## ordered GaP₀.₂₅As₀.₂₅Sb₀.₅ (No. 1), neutral gallium-on-antimony antisite (Ga_{Sb}) (site 1 of 2), 32 atoms per supercell, pure elements as reference
PBEsol results
E_f: 0.93 eV